Simulation summary

Compound; Space group; Case; Method; Result
ordered RuGa0.5Al0.5; Fm-3m; -; HSE06; "density of states within about 0.2 eV of the Fermi energy 0.612 states/eV per atom; ⟨vF⟩ 6.906 10⁵ m/s"
SrCaAuAg; F-43m; -; MS0; "density of states within about 0.2 eV of the Fermi energy 0.709 states/eV per atom; ⟨vF⟩ 6.274 10⁵ m/s"
RhPdCuAl; F-43m; -; r²SCAN+D3(BJ); "density of states within about 0.2 eV of the Fermi energy 0.255 states/eV per atom; ⟨vF⟩ 6.791 10⁵ m/s"
Zr2Ir3Cd2; R-3m; -2.4% uniaxial strain along [1-100]; r²SCAN+SOC; density of states within about 0.2 eV of the Fermi energy 0.458 states/eV per atom
Ba2N2Br; C2/c; -0.8% [100] uniaxial strain; PBEsol; "density of states within about 0.2 eV of the Fermi energy 0.443 states/eV per atom; energy difference ΔE with respect to the unstrained lattice 0.169 meV atom⁻¹; tension-positive uniaxial stress -0.358 GPa"
YPd2Cd; P63/mmc; P = 9 GPa; r2SCAN; density of states within about 0.2 eV of the Fermi energy 0.443 states/eV per atom
Cu3BiS4; I-42m; at the lattice parameters of Cu3SbS4; PBEsol; density of states within about 0.2 eV of the Fermi energy 0.572 states/eV per atom
ordered Mo0.5W0.5N; P-6m2; at the lattice parameters of ZrWN2; LDA; "density of states within about 0.2 eV of the Fermi energy 0.789 states/eV per atom; ⟨vF⟩ 4.110 10⁵ m/s"
CaHfAu2; P4/mmm; -; AM05; "density of states within about 0.2 eV of the Fermi energy 0.825 states/eV per atom; ⟨vF⟩ 3.745 10⁵ m/s"
L21 TaNi2Al; -; -; optB88-vdW; "density of states within about 0.2 eV of the Fermi energy 0.585 states/eV per atom; ⟨vF⟩ 3.530 10⁵ m/s"
TaMoIr2; I-4m2; -; PBEsol; "density of states within about 0.2 eV of the Fermi energy 0.870 states/eV per atom; ⟨vF⟩ 4.152 10⁵ m/s; VRH shear modulus G 145.3 GPa; VRH Young's modulus 377.7 GPa; elastic stiffness constant C11 453.1 GPa; elastic stiffness constant C12 272.3 GPa"
Ti3Pt4; I4/mmm; -; GAM; density of states within about 0.2 eV of the Fermi energy 1.056 states/eV per atom